SiOCH model surface of methylated a-SiO2 (2.8 Si-CH3/nm², 1.4 OH/nm²), reaction O-H* + TaCl5 → O-TaCl4* + HCl at a full inhibitor layer of (dimethylamino)trimethylsilane (bound by SiMe3(NMe2) + H* → SiC3H9* + C2H7N; 0.7 per nm²), lateral cell area: 1.45 nm²
functional: r²SCAN+rVV10
remark: one patch of a glass that a learned potential made; the slab may have a lower form
Bader atomic charge of the O atom taking part in the reaction, at the transition state: -1.43 e
Bader atomic charge of the H atom taking part in the reaction, at the transition state: 0.48 e
Bader atomic charge of the Ta atom taking part in the reaction, at the transition state: 2.66 e
Bader atomic charge of the Cl atom taking part in the reaction, at the transition state: -0.47 e